compound  space group  case  theory  remark  result
metathesis reaction TaBr5 + Al(C2H5)3 → Ta(C2H5)Br4 + Al(C2H5)2Br in the gas phase  -  -  CCSD(T)//ωB97X-D3(BJ)  not checked against measurements  ΔHr(T = 298 K) -61.2 kJ mol⁻¹
H–Sn pair (neutral atoms, isolated)  -  lowest-energy electronic solution found, classical scattering integral over the repulsive part of the pair potential, energy as ECM  scalar-relativistic CCSD(T)  not checked against measurements  elastic momentum-transfer cross section Qm at 100 eV 1.14 Å²; elastic momentum-transfer cross section Qm at 300 eV 0.539 Å²; elastic momentum-transfer cross section Qm at 1000 eV 0.200 Å²; elastic momentum-transfer cross section Qm at 3000 eV 0.0640 Å²
amorphous form of Ga2O3  -  O atom (neighbours Ga at 1.85 Å (which has 4 O), Ga at 1.87 Å (4 O), Ga at 1.98 Å (3 O); 2.47 Å from the defect) at an O vacancy (charge +1; the missing O was bonded to 3 Ga; nearest metals Ga at 1.6 Å, Ga at 2.8 Å, Ga at 2.9 Å, Ga at 3.2 Å and Ga at 3.3 Å)  LAK on r2SCAN geometries  a learned potential made the glass; this form is never the stable one in HSE06  local s spin magnetization inside the PAW sphere 0.014 electrons; p spin population ρp inside the atom's PAW sphere 0.063 electrons
a shorted capacitor of polar (Pca21) Hf0.5Zr0.5O2 (001) between RhAl(110) electrodes  -  8 cation planes thick, ordered alloy, CsCl-type RhAl strained to fit the film, abrupt single-domain model, polarization counted from cubic fluorite, at the interface that the polarization points away from  r2SCAN+rVV10  not checked against measurements  areal density of Hf(film)–Al(electrode) contacts 3.8 per nm²; closest Hf(film)···Al(electrode) contact 2.89 angstrom; avg. contact length, film Hf to electrode Al 3.16 angstrom; areal density of Zr(film)–Al(electrode) contacts 3.8 per nm²; closest Zr(film)···Al(electrode) contact 2.99 angstrom; avg. contact length, film Zr to electrode Al 3.19 angstrom
gaseous tetrafluorooxotungsten (WOF4)  -  F atom (bonded to W; one of 4 alike), isolated gas-phase molecule  RPBE ΔSCF on r2SCAN+rVV10 geometries  its lab check passed, but lacked some of these elements  binding energy Eb of the fluorine 1s level with respect to the vacuum level on a scale anchored to one measured peak 692.92 eV; EB(F 1s) − EB(F 1s, F bonded to H in HF gas) -1.39 eV
Ru1 Si1  Pm-3m, cubic  silicon-on-ruthenium antisite defect  PBEsol + defect scattering theory  not checked against measurements; may not be converged with the cell's size  specific residual resistivity (dilute limit) 6.14 μΩ cm per at.%
CH3C(CH3)NC(CH3)(O)O* dissociation into CH3C(CH3)N* and CH3C(O)O* on Cu(111)  -  -  RPBE//rev-vdW-DF2  not checked against measurements  energy of reaction with all species adsorbed separately -1.61 eV
reaction AlCpI* → AlI* + (Cp)* on Al/Ni-terminated NiAl(110)  -  -  r2SCAN+rVV10//rev-vdW-DF2  the same calculation in rev-vdW-DF2 missed its lab check; the saddle has no imaginary mode on a rigid slab  activation energy from the adsorbed reactant 0.52 eV
reaction of adsorbed RuCl2(CO)3 with adsorbed Al to form adsorbed RuCl(CO)3 and adsorbed AlCl on the Al-terminated (100) facet of RuAl  -  -  optB88-vdW//rev-vdW-DF2  this method puts whole depositions too far uphill  energy of reaction with all species adsorbed separately -0.55 eV
H loss from COOH* to give CO2* and H* on the Si-terminated (10-11) facet of hexagonal-phase MoSi2  -  -  optB88-vdW//rev-vdW-DF2  the same calculation in rev-vdW-DF2 missed its lab check; the surface itself rearranges  activation energy from the adsorbed reactant 0.96 eV
Si2 Ta1  P6422, hexagonal  (10-10) facet, outer planes as cut: Si2/Ta/Si2/Si at depths of 0.0/0.7/1.3/2.0 Å  r2SCAN+rVV10//rev-vdW-DF2  not checked against measurements  surface energy (at mid-range chemical potentials) 2.63 J/m^2
dangling bond of Si3≡C• type near the SiO2 interface with both polar faces of 4H-SiC (model 4)  -  0.8 Å into the 4H-SiC from interface 2, the C face, (000-1), of 4H-SiC against SiO2, total charge 0, reaction: C• + H2 → C-H + H  r2SCAN+rVV10 + transition-state theory with a kT/h prefactor  one path at one site in one model; the same calculation in HSE06 missed its lab check  order of magnitude, log10(k/s⁻¹), of the forward rate with zero-point vibrational energy correction at 125 °C 6.8; order of magnitude, log10(k/s⁻¹), of the forward rate with zero-point vibrational energy correction at 400 °C 9.5; zero-point-corrected log10 of the reverse reaction rate in s⁻¹ at 125 °C 6.8; zero-point-corrected log10 of the reverse reaction rate in s⁻¹ at 400 °C 9.5
gaseous TeMeBr  -  name: bromo(methyl)tellurium  binary-encounter-Bethe (BEB) theory on Hartree-Fock orbitals with an ωB97M-V threshold  not checked against measurements  maximum total electron-impact ionization cross section 12.2 Å²; position of the maximum in the electron ionisation cross-section 59 eV
(2×1)-reconstructed Si(100) with OH/H-capped dimers (one of each per dimer, every OH on the same side of the row) after OH→F exchange of 2.5 per nm²  -  A = 1.18 nm² per surface cell  r2SCAN+rVV10  this method missed its lab check on level shifts  valence band maximum of the slab's upper half relative to vacuum -5.64 eV; lowest unoccupied state in the upper half of the slab, referenced to the vacuum level -4.31 eV
near-interfacial V_O defect with one N atom added, a-HfO2 on a-InGaZn4O7  -  at a depth of 1.8 Å in amorphous InGaZn4O7 from interface 1  HSE06  one site in one model; shallow levels aren't counted; includes a wider rearrangement of the stack  equilibrium trap charge state with EF at Ev of a-InGaZn4O7 4 e; stable charge state with the Fermi level at the conduction band minimum of a-InGaZn4O7 -1 e
graphene with an adsorbed Ni_5 cluster  -  no reaction with the surface  rev-vdW-DF2  the same calculation in r2SCAN+rVV10 missed its lab check  energy of the heaped or upright form less the flat-lying form -0.95 eV
β′-AgZn  -  -  LAK  not checked against measurements  spin-summed Fermi surface area 37.2 Å⁻²; Fermi velocity averaged over the Fermi surface 15.6 ×10⁵ m/s; density of states at the Fermi level 0.232 states/(eV atom)
non-crystalline Al2O3 with 7.2 surface OH groups per square nanometer  -  reaction [C2H5O]* + Mo(NtBu)2(NMe2)2 → NMe2* + [C2H5O]Mo(NtBu)2(NMe2) (Mo(NtBu)2(NMe2)2 = bis(tert-butylimido)bis(dimethylamido)molybdenum) at a full inhibitor layer of ethanol (bound by EtOH + OH* → C2H5O* + H2O; 5.4 per nm²), less one molecule per cell,, lateral cell area 1.11 nm², under 10 Pa of gas  transition-state theory on optB88-vdW//r2SCAN+rVV10  not checked against measurements; crowded by its periodic images; from a constrained structure, not a true saddle; in the adsorbed product the ligand only bridges to the surface; one patch of a glass that a learned potential made; the constraint may raise the top; the slab has a lower form; with estimated vibrations  log10 of the site-normalized net reaction rate in s⁻¹ at 150 °C, with competing channels neglected -14.3; log10 of the site-normalized net reaction rate in s⁻¹ at 250 °C, with competing channels neglected -12.9; log10 of the site-normalized net reaction rate in s⁻¹ at 350 °C, with competing channels neglected -12.1
gas-phase reaction MoH2Cp2 + C6H5OH → MoH(OC6H5)Cp2 + H2  -  second reactant: a molecular model of a phenolic hydroxyl; surface modeled: an oxidised carbon mask, or a resist  ωB97M-V//ωB97X-D3(BJ)  -  κ_Eck at 100 °C for the highest-lying TS 1.3; κ_Eck at 200 °C for the highest-lying TS 1.2; κ_Eck at 300 °C for the highest-lying TS 1.1; κ_Eck at 400 °C for the highest-lying TS 1.1
bare Ru(0001) versus amorphous HfO2 with 6.7 OH per nm²  -  initial uptake of tetrakis(tert-butoxo)hafnium after the inhibitor trimethoxy(propyl)silane (100 Pa; a layer with a one-molecule gap in each cell wherever it stays), precursor at 10 Pa  transition-state theory on optB88-vdW//r2SCAN+rVV10 (no better than guessing on published processes)  r2SCAN+rVV10 missed its lab check on sticking probabilities; first steps on ideal surfaces, not a film's selectivity; one patch of a glass that a learned potential made; the limits are for a further step that takes 1 s or no time; this approach missed its lab check on selectivity; uptake on Ru(0001) may be too high  lower bound on the orders of magnitude by which uptake is faster on Ru(0001) than on HfO2 at 150 °C -0.1; upper estimate of log10 of the uptake rate on Ru(0001) relative to HfO2 at 150 °C 6.7
amorphous InGaZnO4 of low density (4.75 g/cm³)  -  O atom (bonded to 1 In, 1 Ga and 2 Zn; 3.78 Å from the defect) at an O vacancy holding one H (charge -1; as H on metal; the missing O was bonded to 2 In, 1 Ga and 1 Zn; nearest metals Zn at 2.1 Å, Ga at 2.2 Å, In at 2.6 Å, Ga at 3.2 Å and In at 3.2 Å)  HSE06 on r2SCAN geometries  such values missed their lab check; a learned potential made the glass; it may ionize in a larger cell; metals trap two of the electrons, and in HSE06 such forms are almost never as stable as charge +1; includes a lasting rearrangement of the glass  C_Q (e²qQ/h) of ¹⁷O -3.40 MHz
zinc-blende SiGe  -  missing silicon atom paired with a boron dopant on a germanium site, alloy with ordered site occupancy, spin-only moment 0 μ_B at charge state +1, 1 μ_B at charge state 0  HISS  this method missed its lab check  E(1+/0) - E_VBM 0.28 eV; E_CBM - E(1+/0) 1.07 eV
an isolated pair of neutral Hf and Au atoms  -  lowest electronic state found, the interaction energy over the bare nuclei's repulsion  scalar-relativistic r2SCAN  not checked against measurements  screening function of the repulsive pair potential at 0.45 Å 0.0413; screening function of the repulsive pair potential at 0.5 Å 0.0323; screening function of the repulsive pair potential at 0.6 Å 0.0196; screening function of the repulsive pair potential at 0.7 Å 0.0125; screening function of the repulsive pair potential at 0.8 Å 0.00816; screening function of the repulsive pair potential at 0.9 Å 0.00540
ferroelectric orthorhombic HfO2  -  molybdenum interstitial defect  DD-RSH-CAM  a lower state may be missing; less sure for a partly filled d or f shell; an unsure finite-size correction; this method missed its lab check  E(6+/5+) - E_VBM 1.41 eV; E_CBM - E(6+/5+) 5.69 eV